DFT results

With r2SCAN+rVV10, we obtain for the etch step *Ga + *AsH2 + HBr(g) → *Ga-Br + AsH3(g) (HBr turning AsH2 into AsH3; once the site has reacted with 2 HBr) on bare (110) surface of GaAs (A_cell = 1.35 nm²) a newly formed Ga–Br bond distance in the product state of 2.36 angstrom.

Calculations on the reaction Si-Si + HCl → Si-Cl + H-Si of one molecule with one Si-Si bond in amorphous SiO_x network with stoichiometry x = 1.75 (represented by Si40O70) (one bond of length 2.3 Å picked for a low product, attacked Si linked to 3 O and 1 Si, leaving Si linked to 3 O and 1 Si making 110°, 110° and 111° with the bond) with PBE0-D3(BJ) on r2SCAN+rVV10 geometries (remark: the glass is a bond-switching model) yield a calculated Γ-point band gap of the cell before the molecule is introduced of 6.37 eV, a calculated HOMO–LUMO gap of the reactant-complex cell at Γ of 6.38 eV and a calculated zone-center band gap of the reacted supercell of 6.37 eV.